First-principles data

Within PBEsol+D3, zinc-blende MgSe (space group No. 216) (+2.25% [001]/[110] shear strain) is found to have a conduction-band effective mass of 0.19 m_e.

Within DFT (r2SCAN), MgHgZn3Se5 (space group Imm2) is found to have a conduction-band effective mass of 0.12 m_e.

W<sub>3</sub>SSe<sub>5</sub> (space group No. 8) was studied in r2SCAN+D3(BJ) (remark: doubtful), where its conduction-band effective mass equals 0.53 m_e.

Cs<sub>2</sub>Ag<sub>2</sub>ZrSe<sub>4</sub> (space group No. 1) was studied in DFT (PBEsol), where its conduction-band effective mass equals 1.20 m_e.

InB<sub>6</sub>Sb<sub>7</sub> (space group No. 146) was studied in DFT (r2SCAN), where its conduction-band effective mass equals 0.32 m_e.

HfSnO<sub>4</sub> (space group No. 164) was studied in r2SCAN+D3(BJ), where its conduction-band effective mass equals 0.46 m_e.

Within DFT (PBEsol), NaLuAg2Cl6 (space group R3) (at 6 GPa) is found to have a conduction-band effective mass of 0.39 m_e.

Within r2SCAN+D3(BJ), C7H7ClO4 (space group P-1) (remark: doubtful) is found to have a conduction-band effective mass of 6.59 m_e.

Te<sub>2</sub>Se (space group No. 186) (uniaxial [0001] strain of +1.5%) was studied in rev-vdW-DF2, where its conduction-band effective mass equals 0.09 m_e.

Within DFT (r2SCAN), SrTaH<sub>7</sub> (space group No. 11) (under 12 GPa) (remark: doubtful) is found to have a conduction-band effective mass of 1.82 m_e.

PoPBr (space group No. 156) was studied in TASK, where its conduction-band effective mass equals 0.24 m_e.

Within PBEsol+D3, HgN<sub>4</sub>H<sub>8</sub>Cl<sub>2</sub> (space group No. 12) is found to have a conduction-band effective mass of 1.04 m_e.